{"formula": "(111) face of bare rhodium", "case": "ordered monolayer of the phosphonic acid C6H7O3P (R-PO(OH)2 → RPO3H* + ½ H2, R = phenyl), packing density 4.02 molecules/nm², 2 per supercell", "xc": "rev-vdW-DF2", "remark": "this kind of calculation missed its lab check; such tilts were far too large", "average angle between the molecular tails and the surface normal [deg]": 29.5}
{"formula": "pristine AlN(10-10)", "case": "ordered monolayer of the phosphonic acid C11H25O4P (R-PO(OH)2 → RPO3H* + H*, R = 11-hydroxyundecyl, H* on a surface anion), packing density 2.59 molecules/nm², 2 per supercell", "xc": "rev-vdW-DF2", "remark": "this kind of calculation missed its lab check; such tilts were far too large; protons moved, so the layer isn't quite the equation's product", "average angle between the molecular tails and the surface normal [deg]": 62}